First-principles data

| Crystal | Space group | System | Method | Remark | Result |
|---|---|---|---|---|---|
| Mg$_{6}$CdHgZn$_{4}$O$_{12}$ | P1 | - | DFT-LDA | doubtful: the cell isn't fully relaxed | m$_{h}$* (harmonic average over directions) 0.921 mₑ; Mg$_{3}$CdZn$_{2}$O$_{6}$–Mg$_{3}$HgZn$_{2}$O$_{6}$ mixing energy (P1 endmembers as reference) -0.241 meV per atom |
| clinopyroxene magnesium metagermanate (001) | C2/c | 5.1 Å film | HSE06@PBE | - | CBM depth below vacuum 3.29 eV |